{"formula": "Si(111), with one H on each top Si atom", "case": "ordered monolayer of the alkene C8H8 (Si-H* + R-CH=CH2 → Si-CH2CH2R*, R = phenyl), 3.13 molecules per nm², 2 per cell", "xc": "optB88-vdW on rev-vdW-DF2 geometries", "remark": "this kind of calculation missed its lab check; such changes were mostly too negative", "work function shift ΔΦ on coating (vacuum-level step, excluding band bending) [eV]": -0.42}
{"formula": "(110) face of bare molybdenum", "case": "ordered monolayer of the phosphonic acid C18H39O3P (R-PO(OH)2 → RPO3* + H2, R = octadecyl), 4.77 molecules per nm², 1 per cell", "xc": "rev-vdW-DF2", "remark": "this kind of calculation missed its lab check; such changes were mostly too negative", "work function shift ΔΦ on coating [eV]": -1.32}
{"formula": "(0001) face of bare cobalt", "case": "ordered monolayer of the alcohol C8H18O (R-OH → RO* + ½ H2, R = octyl), 3.81 molecules per nm², 1 per cell", "xc": "optB88-vdW on rev-vdW-DF2 geometries", "remark": "this kind of calculation missed its lab check; such changes were mostly too negative; noisy by about 0.05 eV", "work function shift ΔΦ on coating [eV]": -1.80}
{"formula": "bare TiN(100)", "case": "ordered monolayer of the carboxylic acid C5H10O2 (R-COOH → RCOO* + ½ H2, R = butyl), 4.48 molecules per nm², 2 per cell", "xc": "BEEF-vdW on rev-vdW-DF2 geometries", "remark": "this kind of calculation missed its lab check; such changes were mostly too negative", "work function shift ΔΦ on coating [eV]": 0.24}
{"formula": "pristine m-HfO2(-111)", "case": "ordered monolayer of the phosphonic acid C8H19O3P (R-PO(OH)2 → RPO3H* + H*, R = octyl, H* on a surface anion), 2.29 molecules per nm², 1 per cell", "xc": "optB88-vdW on rev-vdW-DF2 geometries", "remark": "this kind of calculation missed its lab check; such changes were mostly too negative; protons moved, so the layer isn't quite the equation's product", "work function shift ΔΦ on coating (vacuum-level step, excluding band bending) [eV]": -1.28}
{"formula": "bare Cu2O(111)", "case": "ordered monolayer of the phosphonic acid C7H9O3P (R-PO(OH)2 → RPO3H* + H*, R = benzyl, H* on a surface anion), 3.23 molecules per nm², 1 per cell", "xc": "rev-vdW-DF2", "remark": "this kind of calculation missed its lab check; such changes were mostly too negative; a non-stoichiometric surface may be more stable; includes a rearrangement of the surface", "work function shift ΔΦ on coating (vacuum-level step, excluding band bending) [eV]": -1.00}
{"formula": "(100) face of bare copper", "case": "ordered monolayer of the phosphonic acid C10H6F17O3P (R-PO(OH)2 → RPO3H* + ½ H2, R = 1H,1H,2H,2H-perfluorodecyl), 2.63 molecules per nm², 1 per cell", "xc": "BEEF-vdW on rev-vdW-DF2 geometries", "remark": "this kind of calculation missed its lab check; such changes were mostly too negative", "work function shift ΔΦ on coating [eV]": 0.42}
{"formula": "bare Ru(0001)", "case": "ordered monolayer of the thiol C12H26S (R-SH → RS* + ½ H2, R = dodecyl), 5.29 molecules per nm², 1 per cell", "xc": "rev-vdW-DF2", "remark": "this kind of calculation missed its lab check; such changes were mostly too negative", "work function shift ΔΦ on coating [eV]": -2.48}
{"formula": "bare W(110)", "case": "ordered monolayer of the thiol C11H24OS (R-SH → RS* + ½ H2, R = 11-hydroxyundecyl), 4.04 molecules per nm², 2 per cell", "xc": "BEEF-vdW on rev-vdW-DF2 geometries", "remark": "this kind of calculation missed its lab check; such changes were mostly too negative", "work function shift ΔΦ on coating [eV]": -1.59}
{"formula": "bare α-Al2O3(0001)", "case": "ordered monolayer of the thiol C6H5F9S (R-SH → RS* + H*, R = 1H,1H,2H,2H-perfluorohexyl, H* on a surface anion), 2.04 molecules per nm², 2 per cell", "xc": "rev-vdW-DF2", "remark": "this kind of calculation missed its lab check; such changes were mostly too negative", "work function shift ΔΦ on coating (vacuum-level step, excluding band bending) [eV]": 0.18}
{"formula": "anatase-type TiO2 with a clean exposed (101) plane", "case": "ordered monolayer of the alcohol C8H18O (R-OH → RO* + H*, R = octyl, H* on a surface anion), 5.17 molecules per nm², 2 per cell", "xc": "BEEF-vdW on rev-vdW-DF2 geometries", "remark": "this kind of calculation missed its lab check; such changes were mostly too negative; protons moved, so the layer isn't quite the equation's product", "work function shift ΔΦ on coating (vacuum-level step, excluding band bending) [eV]": -1.72}
{"formula": "bare Ag(111)", "case": "ordered monolayer of the phosphonic acid C4H11O3P (R-PO(OH)2 → RPO3H* + ½ H2, R = butyl), 4.63 molecules per nm², 1 per cell", "xc": "BEEF-vdW on rev-vdW-DF2 geometries", "remark": "this kind of calculation missed its lab check; such changes were mostly too negative", "work function shift ΔΦ on coating [eV]": -0.56}
{"formula": "(111) face of bare gold", "case": "ordered monolayer of the phosphonic acid C8H19O3P (R-PO(OH)2 → RPO3* + H2, R = octyl), 3.92 molecules per nm², 2 per cell", "xc": "optB88-vdW on rev-vdW-DF2 geometries", "remark": "this kind of calculation missed its lab check; such changes were mostly too negative; noisy by about 0.05 eV; without the herringbone reconstruction", "work function shift ΔΦ on coating [eV]": 0.08}
{"formula": "pristine m-ZrO2(-111)", "case": "ordered monolayer of the thiol C18H38S (R-SH → RS* + H*, R = octadecyl, H* on a surface anion), 4.51 molecules per nm², 2 per cell", "xc": "optB88-vdW on rev-vdW-DF2 geometries", "remark": "this kind of calculation missed its lab check; such changes were mostly too negative; protons moved, so the layer isn't quite the equation's product", "work function shift ΔΦ on coating (vacuum-level step, excluding band bending) [eV]": -0.54}
{"formula": "bare Ir(111)", "case": "ordered monolayer of the thiol C12H26S (R-SH → RS* + ½ H2, R = dodecyl), 5.24 molecules per nm², 1 per cell", "xc": "optB88-vdW on rev-vdW-DF2 geometries", "remark": "this kind of calculation missed its lab check; such changes were mostly too negative; noisy by about 0.05 eV", "work function shift ΔΦ on coating [eV]": -2.32}